{"compound": "decomposition of chemisorbed or physisorbed Hf(NH₂)Br₄ to surface-bound Hf(NH₂)Br₃ and Br on Hf/N-terminated HfN(100)", "method": "RPBE//rev-vdW-DF2", "remark": "this method puts whole depositions too far uphill", "reaction energy relative to isolated adsorbed species, without coadsorbate interactions [eV]": -0.58}
{"compound": "Be", "space_group": "P6₃/mmc, no. 194", "system": "under (0001)[2-1-10] shear, all other stress components relaxed", "method": "RPBE", "remark": "not checked against measurements", "engineering shear strain γ at the ideal shear strength [%]": 17.5}
{"compound": "a layer of atomic N on the Mo/Si-terminated tetragonal MoSi2(110) surface", "system": "9.3 N atoms/nm²", "method": "RPBE on rescaled rev-vdW-DF2 geometries", "remark": "the same calculation in rev-vdW-DF2 missed its lab check on pure metals; the layer reconstructs the surface, and other reconstructions may be lower; metastable, as a structure with another adatom moved lies lower", "per-N average adsorption energy relative to gaseous NH₃ minus 3/2 gaseous H₂, negative if exothermic [eV]": 0.63}
{"compound": "Mg/Ni(100) (single adatom)", "method": "transition-state theory on RPBE", "remark": "the same calculation in r2SCAN+rVV10 missed its lab check on barriers", "surface-diffusion hop rate per path, lowest-barrier direction, 25 °C [s⁻¹]": 1.6e+07, "surface-diffusion hop rate per path, lowest-barrier direction, 100 °C [s⁻¹]": 2e+08, "surface-diffusion hop rate per path, lowest-barrier direction, 250 °C [s⁻¹]": 3.5e+09, "surface-diffusion hop rate per path, lowest-barrier direction, 400 °C [s⁻¹]": 1.7e+10}
{"compound": "a-Al₂O₃ (7.2 F/nm²)", "system": "C atom (bonded to 2 C and F; one of 2 alike) of intact adsorbed hexafluorobutadiene, 0.90 nm⁻² coverage", "method": "PBEsol ΔSCF on r2SCAN+rVV10 geometries", "remark": "its lab check passed, but had no case like this; one small patch, and a learned potential made the glass; the surface is metastable, as it has a lower form", "C 1s BE (vs. E_vac of the adsorbate-free surface, one-point calibration to experiment) [eV]": 294.24}
{"compound": "Be-doped AlP (F-43m, 3.8×10²⁰ cm⁻³, 1.56% of Al sites substituted)", "system": "periodic charge-neutral doping, pristine r2SCAN lattice constants, SOC not included", "method": "r²SCAN", "remark": "not checked against measurements", "number of mobile holes per impurity atom": 1}
{"compound": "cubic BAs", "space_group": "F-43m", "system": "Ag on B's site", "method": "HSE06", "maximum stable charge state [e]": 1, "minimum stable charge q_min [e]": -2}
{"compound": "rutile TiO2", "space_group": "P42/mnm", "system": "Ni on Ti's site, net spin 2 μB at charge +2 and 1 μB at charge +1", "method": "DD-r2SCAN + one-dimensional multiphonon theory with HSE06 coupling", "remark": "the same atoms are lower as another defect; the spin is unsure; one charge is never the lowest (negative U); depends on the cell's size; the host also self-traps holes; from an extrapolated curve; such values missed their lab check badly, and real capture can be far faster", "σ_p (direct multiphonon, 300 K, q = +1) [cm²]": 1.1e-15}
{"compound": "Cl* on W(110)", "system": "Cl at 1.8 at./nm², strongest binding site", "method": "r2SCAN+rVV10 on rescaled rev-vdW-DF2 geometries", "remark": "the same calculation in rev-vdW-DF2 missed its lab check on pure metals", "energy of HCl(g) → adsorbed Cl + ½ H₂(g), negative if exothermic [eV]": -2.06}
{"compound": "H in place of one Ru atom in the top plane of the Al/Ru-terminated RuAl(110) surface", "system": "H sits at the side of the vacancy, whose formation is included", "method": "rev-vdW-DF2", "height of H relative to the top atomic plane of the clean surface [Å]": 0.75, "off-site displacement of H [Å]": 1.73, "minimum H–Ru interatomic distance [Å]": 1.69, "minimum H–Al interatomic distance [Å]": 2.00, "Bader net atomic charge Q(H) [e]": -0.41, "largest atomic displacement in the host lattice [Å]": 0.09}
{"compound": "Si₃N₄ (amorphous, surface F: 4.3 nm⁻², surface NH: 4.3 nm⁻²)", "system": "etch step (*N)3SiF + Cl(g) → (*N)2SiClF + *N• (Cl• breaking the Si-N back bond, from the Si side), site Si initially bonded to F (1.58 Å), N (1.73 Å), N (1.77 Å) and N (1.80 Å), breaking the 1.80 Å bond, 1.16 nm² cell", "method": "r2SCAN+rVV10", "remark": "one patch of a glass that a learned potential made; one site of one small amorphous model; the surface is metastable, as it has a lower form; so low a frequency is only rough", "lower limit on the imaginary-mode frequency ν_i at the saddle point [cm⁻¹]": 184}
{"compound": "vacant O site with 2 N occupying 2 adjacent O sites, near the amorphous Al₂O₃/amorphous InGa₃Zn₂O₈ interface", "system": "distance from interface 1 into the amorphous InGa₃Zn₂O₈: 0.3 Å", "method": "HSE06", "remark": "one site in one model; shallow levels aren't counted; involves a charge at which two N have bonded as N2 or its anion; the defect moves or rebonds away from this site; includes a wider rearrangement of the stack", "preferred charge state for a Fermi level at the valence band top of amorphous InGa₃Zn₂O₈ [e]": 6}
{"compound": "HCOOH(ads) → HCO(ads) + OH(ads) on Br-covered Mo(321), initial Br coverage 6.3 atoms nm⁻²", "system": "1.11 nm² surface supercell", "method": "rev-vdW-DF2", "remark": "not checked against measurements", "reaction energy relative to isolated adsorbed species, without coadsorbate interactions [eV]": -1.57}
{"compound": "S-doped GaSb (F-43m, 5.5×10²⁰ cm⁻³, 3.12% of Sb sites substituted)", "system": "periodically arranged neutral impurities, cell dimensions from r2SCAN+rVV10 for the undoped crystal, no spin-orbit interaction", "method": "r²SCAN", "remark": "not checked against measurements", "doping-induced valence band edge shift (aligned at the host cores) [eV]": -0.083, "spectral weight P_Km(k) of the valence band edge state [%]": 95, "sulfur character of the valence band edge [%]": 1.1, "CBM energy of the doped crystal relative to the pristine CBM, after alignment at the host cores [eV]": -0.171, "unfolded spectral weight of the conduction band minimum [%]": 94, "S share of the CB edge [%]": 2.5}
{"compound": "OH-terminated m-ZrO₂(-111) (4.5 bridging OH nm⁻²)", "system": "Cl atom (in C10H10ClHf; bonded to Hf; accepting an H bond from O) of reacted HfCp2Cl2 (split into C10H10ClHf (on O) and Cl (on Zr)), 0.75 nm⁻² coverage", "method": "PBEsol ΔSCF on r2SCAN+rVV10 geometries", "remark": "not checked against measurements; other products may be lower", "core-level Cl 2p3/2 binding-energy shift (relative to Cl bonded to Hf in gaseous HfCp2Cl2) [eV]": -0.51}
{"compound": "reaction intermediate for the protolytic cleavage Ta(NH₂)I₄ + NH₃ → Ta(NH₂)₂I₃ + HI (gas phase)", "system": "singlet state, with the old H-N and the new Ta-N as its only reacting bonds", "method": "ωB97X-D3(BJ)", "length of the Ta–I bond that is cleaved in the reaction [Å]": 4.36, "Ta-I MBO (bond broken on reaction)": 0.09, "length of the H–N bond that is cleaved in the reaction [Å]": 1.05, "H-N MBO (bond broken on reaction)": 0.84, "separation of the tantalum and nitrogen atoms between which the reaction forms a bond [Å]": 2.25, "Mayer bond order of the Ta–N bond formed in the reaction": 0.56}
{"compound": "non-crystalline Ga-Zn oxide of metal composition Ga:Zn = 1:1", "system": "O atom (bonded to 2 Ga and 1 Zn at 1.84 to 2.02 Å), no defects, quench #5", "method": "LAK on r2SCAN geometries", "remark": "such values missed their lab check; a learned potential made the glass", "oxygen-17 quadrupolar coupling C_Q [MHz]": 5.07}
{"compound": "Si₂=O• centre in place of the Si₂=N• dangling bond near the interface of Si₃N₄ on the polar faces of Al₀.₂₅Ga₀.₇₅N", "system": "1.8 Å into amorphous Si₃N₄ from interface 2 (N face, (000-1), of Al₀.₂₅Ga₀.₇₅N)", "method": "r²SCAN", "remark": "one site in one model; one charge is only metastable; a nearby site is lower; a lower state of another sort isn't counted; the same calculation in HSE06 missed its lab check", "energy of the 0/-1 transition level relative to the valence-band edge of Al₀.₂₅Ga₀.₇₅N [eV]": 4.43}
{"compound": "gaseous La(SH)", "system": "name: (sulfanyl)lanthanum", "method": "binary-encounter-Bethe (BEB) theory on G0W0 levels//ωB97X-D3(BJ)", "remark": "not checked against measurements; spin-contaminated", "total ionization cross section at an incident electron energy of 50 eV [Å²]": 13.3, "total ionization cross section at an incident electron energy of 70 eV [Å²]": 12.7, "total ionization cross section at an incident electron energy of 100 eV [Å²]": 11.4, "total ionization cross section at an incident electron energy of 200 eV [Å²]": 8.10, "total ionization cross section at an incident electron energy of 500 eV [Å²]": 4.40, "total ionization cross section at an incident electron energy of 1000 eV [Å²]": 2.58}
{"compound": "ordered In₀.₂₅Al₀.₇₅As", "space_group": "P-43m, no. 215", "system": "interstitial copper atom, ordered phase of the alloy", "method": "r²SCAN", "closest copper–aluminum distance, charge state 0 [Å]": 2.46, "closest copper–aluminum distance, charge state -1 [Å]": 2.42}
{"compound": "sinoite (Si₂N₂O)", "system": "complex formed by aluminum incorporated on the silicon sublattice and boron incorporated on the silicon sublattice, charge -1, spin 1/2, about C1 symmetry, nucleus: N with 3 Si at 1.72 to 1.74 Å, 2.85 Å from the atom with the most spin", "method": "DD-PBE0 on HSE06 geometries", "isotropic hyperfine parameter A_iso of ¹⁴N [MHz]": 4.18, "¹⁴N dipolar HFCC A_dip (A∥ = A_iso + 2A_dip) [MHz]": 1.48, "e²Qq/h (¹⁴N) [MHz]": -2.25, "site spin magnetisation (Voronoi-cell integration) [electrons]": 0.024}
{"compound": "interstitial hydrogen near the interface of SiO₂ on (001) Si under a biaxial tension of 1.5%", "system": "z = 1.2 Å into a-SiO₂ (z = 0 at interface 1), nearest bonded atoms 1 Si at q = +1 and 1 H at q = -1", "method": "TASK", "remark": "one site in one model; one charge is only metastable; includes a wider rearrangement of the stack; its rebonding leaves an atom further out short of a bond; the H stays a proton, with its electrons on the stack's own atoms; the same calculation in HSE06 missed its lab check", "E(+1/0) − E_V, with E_V of Si [eV]": 1.12}
{"compound": "SiH₃Cl* → SiH₂Cl* + H* step on Si-terminated CoSi₂(111) at a PF₃ precoverage of 1.8 nm⁻²", "system": "1.12 nm² surface supercell", "method": "optB88-vdW//rev-vdW-DF2", "remark": "the same calculation in rev-vdW-DF2 missed its lab check on clean surfaces' barriers; the saddle is mainly another motion than the bond's breaking; DFT didn't follow the whole path; the clean surface's value is doubtful", "transition-state energy relative to that on the clean surface, both referenced to the gas phase [eV]": 0.19}
{"compound": "In-Ga-Zn oxide (amorphous, 3:2:1 metal atomic ratio)", "system": "H atom (neighbours Ga at 1.57 Å (which has 3 O), Zn at 1.95 Å (4 O); nearest O at 2.36 and 2.57 Å) at an O vacancy with one H 3.3 Å away (charge 0; as H on metal; the missing O was bonded to 1 Ga and 3 Zn; the metals nearest to the vacant site are Ga at 1.7 Å, In at 1.9 Å, Zn at 2.2 Å, Ga at 3.3 Å and In at 3.8 Å)", "method": "HSE06 on r2SCAN geometries", "remark": "not checked against measurements; a learned potential made the glass; this form is never the stable one in HSE06", "isotropic ¹H HFCC [MHz]": 5.4, "principal value of A(¹H) with the smallest magnitude [MHz]": 4.0, "principal value of A(¹H) with the second-largest magnitude [MHz]": 4.3, "¹H hyperfine interaction along the principal axis of strongest coupling [MHz]": 8.0}